First-principles data

formation of Sn(OH)₂(CH₃)₂ and Sn(OH)₃(CH₃) from H₂O and Sn(OH)(CH₃)₂(OSn(OH)₂(CH₃)) in an aqueous medium, undissociated molecules at 1 mol/L in pure water, no explicit solvent by r2SCAN-D4/SMD//B3LYP-D4 (remark: checked against only a few measurements) → reaction free energy at 25 °C -4.5 kJ mol⁻¹
H₂O₂ + Si(OH)₂(NHSiH₃)(CH₂SiH₃) → SiH₃(NH₂) + Si(OH)₂(OOH)(CH₂SiH₃) (in water), undissociated molecules at 1 mol/L in pure water, no explicit solvent by PBE0-D3(BJ)/SMD//B3LYP-D4 (remark: checked against only a few measurements) → reaction free energy at 25 °C -11.2 kJ mol⁻¹
HOCl + SiH(SiH₃)(OSiH₃)₂ → HCl + Si(OH)(SiH₃)(OSiH₃)₂ (in water), undissociated molecules at 1 mol/L in pure water, no explicit solvent by LC-ωPBE-D3(BJ)/SMD//B3LYP-D4 (remark: checked against only a few measurements) → reaction free energy at 25 °C -368.2 kJ mol⁻¹
formation of SiF₄ and Hf(OH)₄ from HF and SiF₃(OHf(OH)₃) in an aqueous medium, undissociated molecules at 1 mol/L in pure water, no explicit solvent by DLPNO-CCSD(T)/CBS//B3LYP-D4 plus ωB97M-V/SMD solvation (remark: checked against only a few measurements; the continuum hydrates HF too weakly) → reaction free energy at 25 °C 15.3 kJ mol⁻¹
SiH₂(CH₃)₂ + H₂O₂ → SiH(OH)(CH₃)₂ + H₂O (in water), undissociated molecules at 1 mol/L in pure water, no explicit solvent by LC-ωPBE-D3(BJ)/SMD//B3LYP-D4 (remark: checked against only a few measurements) → reaction free energy at 25 °C -430.9 kJ mol⁻¹
the aqueous reaction CH3C(O)OOH + SiH2(OH)(GeH3) → CH3COOH + SiH(OH)2(GeH3), undissociated molecules at 1 mol/L in pure water, no explicit solvent by r2SCAN-D4/SMD//B3LYP-D4 (remark: checked against only a few measurements) → reaction free energy at 25 °C -428.1 kJ mol⁻¹
reaction of SiF₃(N(CH₃)₂) with H₂O in water to form CH₃(NHCH₃) and SiF₃(OH), undissociated molecules at 1 mol/L in pure water, no explicit solvent by r2SCAN-D4/SMD//B3LYP-D4 (remark: checked against only a few measurements) → reaction free energy at 25 °C -52.1 kJ mol⁻¹
S(O)₂(OH)(OOH) + GeH(OH)₂(GeH₃) → H₂SO₄ + GeH(OH)₂(OGeH₃) (in water), undissociated molecules at 1 mol/L in pure water, no explicit solvent by ωB97M-V/C-PCM//B3LYP-D4 (remark: checked against only a few measurements) → reaction free energy at 25 °C -395.3 kJ mol⁻¹
aqueous reaction NH2OH + H16Si10 (SMILES [SiH2]1[SiH]2[SiH2][SiH]3[SiH2][SiH]1[SiH2][SiH]([SiH2]2)[SiH2]3) → H19NOSi10 (SMILES NO[SiH]1[SiH2][SiH]2[SiH2][SiH]([SiH3])[SiH2][SiH]([SiH2]1)[SiH2]2), undissociated molecules at 1 mol/L in pure water, no explicit solvent by ωB97M-V/SMD//B3LYP-D4 (remark: checked against only a few measurements) → reaction free energy at 25 °C -16.7 kJ mol⁻¹, ΔE_elec of reaction -53.1 kJ mol⁻¹
formation of Hf(OH)₃(NH₂) and Hf(OH)₄ from H₂O and Hf(OH)₃(NHHf(OH)₃) in an aqueous medium, undissociated molecules at 1 mol/L in pure water, no explicit solvent by r2SCAN-D4/SMD//B3LYP-D4 (remark: checked against only a few measurements) → reaction free energy at 25 °C -63.0 kJ mol⁻¹
CH₃C(O)OOH + SiH₂(OH)₂ → CH₃COOH + SiH(OH)₃ (in water), undissociated molecules at 1 mol/L in pure water, no explicit solvent by DLPNO-CCSD(T)/CBS//B3LYP-D4 plus ωB97M-V/SMD solvation (remark: checked against only a few measurements) → reaction free energy at 25 °C -461.5 kJ mol⁻¹
aqueous reaction CH₃C(O)OOH + Si(OH)₃(Si(GeH₃)₂(SiH₃)) → CH₃COOH + Si(OH)₃(OSi(GeH₃)₂(SiH₃)), undissociated molecules at 1 mol/L in pure water, no explicit solvent by ωB97M-V/C-PCM//B3LYP-D4 (remark: checked against only a few measurements) → reaction free energy at 25 °C -512.1 kJ mol⁻¹